According to HSE06+D3, Zr2TiS3Se3 in R3, rhombohedral (ε_[11-20] = +0.5%, uniaxial) has a computed Eg (direct) of 1.500 eV, a total energy per atom referenced to zero strain of 0.174 meV/atom and a tension-positive uniaxial stress of 0.599 GPa.

At the PET-OMat-S (machine-learned potential) level, NiAgAl4 in P3m1, trigonal shows a frequency of the lowest Γ-point optical mode (negative values denote imaginary frequencies) of 53.93 cm^-1.

According to r2SCAN, ordered W1.5Mo0.5CuAl5 in P4/mmm, tetragonal has a lattice parameter along the a axis of 5.313 Å, a lattice constant c of 8.199 Å, a D_calc of 7.493 g/cm3, a mean distance to the closest neighbouring atom of 2.656 Å, a shortest Cu–X distance (X in the first shell) of 2.657 Å and a longest Cu–X distance (X = first-shell neighbor) of 2.714 Å.

According to r2SCAN, Ta2Mn in I4/mmm, tetragonal has a near-Fermi-level density of states (DOS, window half-width ≈ 0.2 eV) of 0.343 states/eV per atom, an average Fermi velocity of 6.520 10⁵ m/s, a G_VRH of 111.5 GPa, an E_VRH of 288.9 GPa, an elastic stiffness c11 of 432.7 GPa and an elastic stiffness c12 of 122.5 GPa.

According to r2SCAN, CrZr2NbN4 in I-4m2, tetragonal (AFM stacking of FM (001) layers) has a computed electronic band gap of 0.00 eV.

According to GW (G₀W₀@r²SCAN), Ba3HfSnO7 in I4mm, tetragonal has a computed electronic band gap of 4.74 eV.

According to PBEsol, Sr3Zn4Si2 in C2/m (at 6 GPa) has a computed electronic band gap of 0.00 eV.

At the LDA level, Lu2Mo2C3 in C2/m, monoclinic (under biaxial strain of +0.75% in the (001) plane) shows a near-Fermi-level density of states (DOS, window half-width ≈ 0.2 eV) of 0.325 states/eV per atom.

Measurements on unstrained MgSiP2 (chalcopyrite, I-42d) find a band gap of 2.03 eV (298 K, pseudodirect, E perpendicular to c, photoconductivity). At the GW (G₀W₀@r²SCAN) level, chalcopyrite magnesium silicon diphosphide in I-42d, tetragonal (uniaxially strained by -4.5% along [110], zero transverse strain) shows a computed electronic band gap of 2.16 eV.

At the LDA level, NbIrGa5 in P4/mmm, tetragonal shows a near-Fermi-level density of states (DOS, window half-width ≈ 0.2 eV) of 0.489 states/eV per atom.

At the SevenNet-0 (machine-learned potential) level, Lu3IrCo2 in P-3m1, trigonal (remark: without LO-TO splitting) shows a maximum zone-center phonon frequency (no LO-TO splitting) of 145 cm^-1.

According to PBEsol, CdPb4Te5 in I4/mmm, tetragonal has a volume per atom of 32.2 Å^3/atom.

According to SCAN+rVV10, FeRhAu in P4/nmm has a magnetic moment per atom of 1.13 μB per atom.

According to PBEsol, CaGaAlSe3Te in P1, triclinic has a computed electronic band gap of 2.09 eV.

At the SCAN+rVV10 level, Hg3ZnTe4 in Pc (remark: doubtful: it includes the strain energy of another functional's geometry) shows an enthalpy of formation of -0.20 eV/atom.

At the r2SCAN level, ScV2B6 in P6/mmm shows a volume per atom of 8.4 Å^3/atom.

According to LAK, Ru2NiSn in P4/mmm, tetragonal has a near-Fermi-level density of states (DOS, window half-width ≈ 0.2 eV) of 0.694 states/eV per atom and an average Fermi velocity of 3.316 10⁵ m/s.

At the PBE+U level, NaLiV3O7 in Fmmm, orthorhombic shows a magnetic moment per atom of 0.00 μB per atom.

According to LDA, Nb2Sn3Se10 in C2/m (remark: doubtful: it includes the strain energy of another functional's geometry) has an enthalpy of formation of -0.51 eV/atom.

According to r²SCAN+D3(BJ), In3Se2S in P3m1, trigonal has a volume per atom of 28.4 Å^3/atom.

At the rev-vdW-DF2 level, Ca2MnI6 in P-31m, trigonal (under an applied pressure of 0.5 GPa) shows a relative volume change of -3.038 %.

At the Hartree-Fock level, Ba3SnO4 in Amm2, orthorhombic shows a strong-absorption onset (α = 10 μm⁻¹) of 9.513 eV, a 589 nm reflectivity of 7.214 %, a refractive index n (λ = 589 nm) of 1.734, an imaginary refractive index (589 nm) of 0.000, a refractive index n (λ = 193 nm) of 1.872 and an imaginary refractive index (193 nm) of 0.000.

At the r2SCAN level, Hf2Ti4NiSb in Pm, monoclinic (under biaxial strain of -1.6% in the (100) plane) shows a near-Fermi-level density of states (DOS, window half-width ≈ 0.2 eV) of 0.867 states/eV per atom, a total energy per atom referenced to zero strain of 7.357 meV/atom and a ⟨σ∥⟩ (tension positive) of -4.329 GPa.

At the MACE-MPA-0 (machine-learned potential) level, Zr4N3 in R3m (+1.6% biaxial strain in the (0001) plane) shows a volume per atom of 14.3 Å^3/atom.

At the PET-OMAD-S (machine-learned potential) level, Ga2Al2N3Sb in Cm, monoclinic shows an enthalpy of formation of -0.43 eV/atom.

At the r2SCAN level, Ga2Si2O7 in C2/m, monoclinic shows an enthalpy of formation of -2.57 eV/atom.

According to HSE06, W3CrO12 in Cm, monoclinic (under an applied pressure of 15 GPa) has a computed Eg (direct) of 2.197 eV.

At the r2SCAN level, Ti4W5 in I4/mmm shows a D_calc of 12.71 g/cm3, a mean distance to the closest neighbouring atom of 2.714 Å, a lattice parameter along the a axis of 9.581 Å, a lattice constant c of 3.163 Å and a mean Ti-site bond distance (CN = 14) of 2.960 Å.

According to PBEsol, WRu3CoSi5 in P4mm, tetragonal (+2.4% biaxial strain in (001), no Poisson relaxation) has a near-Fermi-level density of states (DOS, window half-width ≈ 0.2 eV) of 0.492 states/eV per atom, a total energy per atom referenced to zero strain of 24.61 meV/atom and a ⟨σ∥⟩ (tension positive) of 12.71 GPa.

According to PBEsol, ScMn3Ag12 in P4/mmm, tetragonal (remark: not the ground state) has a magnetic moment per atom of 0.83 μB per atom.

According to PBEsol, KAgC2 in P4_2/mmc, tetragonal has a strong-absorption onset (α = 10 μm⁻¹) of 2.808 eV, a 589 nm reflectivity of 15.03 %, a refractive index n (λ = 589 nm) of 2.266, an imaginary refractive index (589 nm) of 0.000, a refractive index n (λ = 193 nm) of 1.565 and an imaginary refractive index (193 nm) of 0.680.

At the r²SCAN+D3(BJ) level, ordered In0.4Al0.6P0.2As0.8 in Imm2, orthorhombic (+3% biaxial strain in (001), no Poisson relaxation) shows a computed electronic band gap of 1.25 eV.